Calculated properties

low quartz (silicon dioxide), point defect N$_\text{O}$, charge 0, spin 1/2, about C1 symmetry, nucleus: O with 2 Si at 1.61 Å, 2.69 Å from the atom with the most spin, the higher in isotropic coupling's size of 2 such; r²SCAN on HSE06 geometries; oxygen-17 quadrupole coupling constant (QCC): -5.00 MHz; spin-up minus spin-down electron count in the atom's Voronoi cell: 0.039 electrons
Y/Ta co-doped tetragonal ZrO$_2$ (P42/nmc) with 6.25% Y and 6.25% Ta on the cation sites, fully relaxed Zr$_{28}$Y$_2$Ta$_2$O$_{64}$ supercell, one special quasi-random structure; r²SCAN+rVV10; average Bader charge of Y: 2.27 e; average Bader charge of Zr: 2.70 e; average Bader charge of Ta: 3.00 e; average Bader charge of O: -1.34 e
L12 ScIr$_3$ (Pm$\bar{3}$m, #221), DFT-r2SCAN optimised crystal structure; r²SCAN with spin–orbit coupling; Fermi velocity averaged over the Fermi surface: 4.39 ×10⁵ m/s
amorphous InGaZnO4, O atom (bonded to 1 In and 3 Zn; 3.80 Å from the defect) at an O vacancy (charge 0; the missing O was bonded to 3 In and 1 Ga; nearest metals In at 1.8 Å, In at 2.0 Å, In at 2.2 Å, Ga at 2.4 Å and Ga at 3.3 Å); DFT-r2SCAN (remark: such values missed their lab check; a learned potential made the glass; the sign means little, as η is near 1); ¹⁷O quadrupole coupling C_Q (eQV_zz/h): -1.35 MHz; EFG asymmetry parameter η: 0.94
HfO$_2$ (polar orthorhombic Pca2₁) doped with Ba on 3.12% of the cation sublattice and charge-balanced by vacancies on 1.56% of O sites, ε = 0% (biaxial), (111) film, Hf$_{31}$BaO$_{63}$ SQS supercell, uniform P reversal, spacer and polar layers trading places; DFT-PBEsol (remark: not checked against measurements); energy offset of the reversed-polarization state from the starting state, without dopant migration: 28.6 meV per formula unit; P$_s$ along c (ΔP/2): 49.8 μC cm⁻²
near-interface regular Ga–O bond, a-HfO$_2$ on a-InGaZnO$_4$, 1.4 Å into the amorphous InGaZnO4 from interface 2, total charge 0, reaction: among the atoms of Ga-O + H2, a step that breaks Ga-O and H-H and forms Ga-O, In-H, Zn-O and O-H; RPBE (remark: one path at one site in one model; a more direct path may be much lower; not checked against measurements); barrier for the forward reaction: 0.79 eV; E$_a$,rev: 0.91 eV
gas-phase dissociative ionization e⁻ + Hf(NMe2)3(NEtMe) → Hf(NMe2)3⁺ + NEtMe + 2 e⁻; B2GP-PLYP-D3(BJ)//ωB97X-D3(BJ) (remark: not checked against measurements); thermodynamic energy threshold E$_{thr}$ at 0 K: 9.37 eV
bare RuAl(110), O atom (bonded to C; one of 3 alike) of intact adsorbed Mo(CO)6, coverage 1.00 per nm²; r²SCAN ΔSCF on r²SCAN+rVV10 geometries (remark: its lab check passed, but had no case like this; at best metastable, as a reacted form is lower; a charge-transfer final state, so the main line may lie higher); Fermi-referenced O 1s XPS binding energy calibrated to a single measured peak: 532.52 eV